First-principles data

Q: What does MACE-MPA-0 (machine-learned potential) give for Ta₂WMo₃N₄ (P4mm)?
A: The lowest optical phonon at the zone centre (negative if imaginary) is 44.60 cm⁻¹.

Task: estimate the PBEsol0 result for rhenium replacing mercury in stannite Cu₂HgSiTe₄ (I4̄2m) (substitution level 1/5) (remark: doubtful: the cell isn't fully relaxed).
Answer: calculated widest gap near the Fermi level 0.773 eV, calculated gap between filled and empty levels 0.773 eV, net spin moment of the cell 1 μB and largest spin moment on one atom 0.414 μB

Q: What does SevenNet-0 (machine-learned potential) give for a (100)-oriented surface of SrTiN₂ (P4/nmm) (5.8 Å slab)?
A: The surface energy is 1.1 J/m2.

Q: What does DFT (PBEsol) give for a neutral carbon interstitial defect in ZrGe (Cmcm) (24-atom supercell, Zr-rich conditions)?
A: The formation energy is 2.0 eV.

Task: estimate the MACE-MPA-0+D3(BJ) (machine-learned potential) result for Cd2Hg4Se5S (P1).
Answer: bulk modulus 45 GPa

Q: What does r2SCAN meta-GGA give for a (110)-oriented surface of Cd₂SeTe (Pmc2₁) (11.5 Å slab)?
A: The calculated smallest direct gap is 1.610 eV.

Q: What does rev-vdW-DF2 give for a (110)-oriented surface of Ti₂GeSi₃ (Pmm2) (9.0 Å slab) (remark: doubtful: it includes the strain energy of another functional's geometry)?
A: The surface energy is 1.6 J/m2.

Task: estimate the r2SCAN meta-GGA result for Sr2Au3Al6 (P31m).
Answer: density of states within about 0.4 eV of the Fermi level 0.389 states/eV per atom

Task: estimate the DSH result for Cd₂HgZnTe₄ (Pmm2).
Answer: calculated widest gap near the Fermi level 1.379 eV and calculated gap between filled and empty levels 1.379 eV

Q: What does DFT-LDA give for the (010) surface of Cd2ZnSe3 (Imm2) (12.6 Å film)?
A: The ionization potential is 5.7 eV.

Q: What does HSE06 hybrid DFT give for the (110) surface of ZrCoNiZn (F-43m) (6.3 Å film) (remark: doubtful: it includes the strain energy of another functional's geometry)?
A: The surface energy is 1.9 J/m2.

Q: What does HISS+SOC give for a (001)-oriented slab of La₃Ga₂Ge₄ (~8 Å thick, indexed on the ordered crystal's axes, outermost Ga replaced by Zn)?
A: The work function is 3.9 eV.

Q: What does DFT-LDA give for K₄Li₂AlGaP₄ (I222)?
A: The volume is 22 Å³/atom.

Q: What does HSEsol give for a (010)-oriented surface of AgHgSI (P2₁2₁2₁) (3.8 Å slab)?
A: The electron affinity is 3.3 eV.

Task: estimate the HISS result for a (001)-oriented slab of HfZr₂Rh₃ (thickness t ≈ 15 Å (ordered-cell indices)).
Answer: density of states within about 0.2 eV of the Fermi level 0.322 states/eV per atom

Task: estimate the DFT (PBEsol) result for a neutral missing titanium atom (site 2 of 3) in Ti₅N₂ (P1̄) (28-atom supercell, N-rich conditions).
Answer: formation energy 1.9 eV